Computed values

We ran PET-MAD-S 1.6 (machine-learned potential) on CuSrGe2 [#63] and found that its ΔH_f is -0.48 eV per atom.

When BiCsS2 [#160] is calculated with PET-OMAD-S (machine-learned potential), the average volume per atom is 29.6 A^3/atom.

When Zn2Ir2VTiMg2 [#115] (1 + 1 superlattice) is calculated with SG4, the average volume per atom is 14.5 A^3/atom.

We ran DFT (LDA) on Co2Mn2SiGe [#164] (2 + 2 superlattice) and found that its mean density of states in a window of roughly ±0.4 eV centred on E_F is 0.849 states/eV per atom, its spin polarisation of the electronic states near the Fermi level is -17.25 %, its Hill-averaged shear modulus G_H is 82.09 GPa, its isotropic Young's modulus in the Voigt–Reuss–Hill (VRH) scheme is 220.2 GPa, its max. atomic spin moment m_s is 2.126 Bohr magnetons and its MCA energy (positive for easy-axis anisotropy) is -0.012 meV/atom.

When Al2Lu6CO [#123] (1 + 1 superlattice) is calculated with DFT-PBEsol, the bulk elastic modulus is 96 GPa.

When PtNiGe [P4/nmm] is calculated with DFT (r2SCAN), the theoretical energy band gap is 0.00 eV.

We ran PET-OMat-S (machine-learned potential) on GaInFe4 [#164] (1 + 1 superlattice) and found that its ΔH_f is 0.06 eV per atom.

When a sheet of Po2Bi2S is calculated with PBEsol+D3, the E_vac − E_CBM is 4.27 eV.

We ran RPA@r²SCAN on CoGe2 [#140] and found that its ΔH_f is -0.03 eV per atom.

We ran MS-B86bl on RuN2 [Pnnm] and found that its mean density of states in a window of roughly ±0.4 eV centred on E_F is 0.426 states/eV per atom.

We ran DFT (r2SCAN) on PtPdMo [#67] (2 + 2 superlattice) and found that its mean density of states in a window of roughly ±0.4 eV centred on E_F is 0.714 states/eV per atom.

When Sn2ZnMgSb4 [#82] (1 + 1 superlattice) is calculated with SevenNet-0 (machine-learned potential), the Hill-averaged shear modulus G_H is 9.60 GPa, the isotropic Young's modulus in the Voigt–Reuss–Hill (VRH) scheme is 26.73 GPa, the highest zone-center phonon frequency of the computed cell is 248.5 cm^-1, the isotropic Poisson ratio (VRH) is 0.392, the aggregate compressional wave velocity V_P is 3.312 km/s and the transverse wave speed c_T in a polycrystalline solid is 1.395 km/s.